Calculated properties

β-gallium(II) sulfide (space group P6<sub>3</sub>/mmc, hexagonal), isolated sheet, 4 ML | PBE+D3(BJ) | EA: 4.00 eV
rock-salt PbSe (space group Fm-3m), (110) surface, 13.1 Å film | PBEsol | EA: 3.86 eV [experiment: PbSe (Fm-3m): electron affinity 4.2 eV]
Hf3SeS5 (space group P31m), sheet, 1 layer | PBE+D3(BJ) | EA: 5.09 eV
4H-silicon carbide(10-10), 8.0 Å slab, dangling bonds saturated with H | RPBE+D3 | EA: 2.20 eV
rhombohedral bismuth iodide, isolated sheet, 1 ML | LDA | EA: 4.13 eV
ordered GaP<sub>0.6</sub>As<sub>0.4</sub>(11-20) (space group R3m, rhombohedral), film 4.0 angstroms in thickness | PBE | EA: 3.67 eV
SnGePI, sheet | HSEsol | EA: 4.02 eV
4H-tin(IV) sulfide (space group P6<sub>3</sub>mc, hexagonal), isolated sheet, 4 ML | HSE06+D3(BJ) | EA: 5.13 eV [experiment: SnS2 (P-3m1): electron affinity 4.16 eV (single crystal, 300 K, slight surface contamination, possible band bending, XPS and IPES)]
cubic potassium antimonide(110), film 11.9 angstroms in thickness | PBEsol | EA: 2.27 eV [experiment: K3Sb (cubic, Fm-3m): electron affinity 0.9 eV (p-type photocathode)]
PbZnO<sub>2</sub> (lead zinc oxide) (space group P2<sub>1</sub>/m, monoclinic), (010) face, film 16.5 angstroms in thickness | HSE06+D3(BJ) (remark: doubtful: the cells may differ in a second way, such as a distortion that only some of them made, so their differences needn't come from the stated change) | EA: 2.79 eV
hafnia (HfO<sub>2</sub>), (100) thin film, thickness of about 12 Å, with substitution of the outermost O by Se | HSE06@PBE | EA: 4.40 eV
IGZO (InGaZnO<sub>4</sub>) (space group R3m, rhombohedral), (11-20) face, film 6.6 angstroms in thickness | PBEsol | EA: 4.69 eV
In<sub>2</sub>GaAs<sub>3</sub> (indium gallium arsenide) (space group P3m1, trigonal), (11-20) face, film 8.4 angstroms in thickness | r2SCAN | EA: 3.87 eV
AsSbSnZn(11-20) (space group R3m, rhombohedral), film 4.3 angstroms in thickness | r²SCAN+SOC | EA: 4.27 eV
Hf3Zr2S10 (space group C2/m), sheet, 1 layer | PBE+D3(BJ) | EA: 5.25 eV
aluminium tantalate (AlTaO<sub>4</sub>) (space group I4<sub>1</sub>md, tetragonal), (110) face, film 6.9 angstroms in thickness | PBE | EA: 4.58 eV